Calculated properties

Formula  Symmetry  Case  Method  Result
Ca3IrO6  Fm-3m  -  r2SCAN-L  cell volume per atom 13.5 Å³ per atom
AlCu2Ti  P63/mmc  -  r2SCAN  computed Eg 0.00 eV
ordered Ga0.5Al0.5P0.25As0.75  P3m1  -  LC-ωPBE  cell volume per atom 21.3 Å³ per atom
Ni3TiSiGe  P-6m2  under 4 GPa pressure  HSE06  electronic density of states near the Fermi level (within about 0.2 eV) 0.370 states/eV per atom
Zr2FeAs2  P63/mmc  -  PBEsol+DMFT  computed Eg 0.00 eV
GaW  I41/amd  -  PBEsol  electronic density of states near the Fermi level (within about 0.2 eV) 0.545 states/eV per atom
Pd2RuV  P4/mmm  -  r2SCAN  C13 178.6 GPa; C33 365.2 GPa; C44 151.1 GPa; polycrystalline Poisson's ratio ν (Hill average) 0.290; longitudinal acoustic velocity (polycrystalline average) 6.098 km/s; polycrystalline shear wave velocity 3.317 km/s
Th3P4-type La3Te4  -  +2% [110] uniaxial strain  r2SCAN+D4+SOC  electronic density of states near the Fermi level (within about 0.4 eV) 0.792 states/eV per atom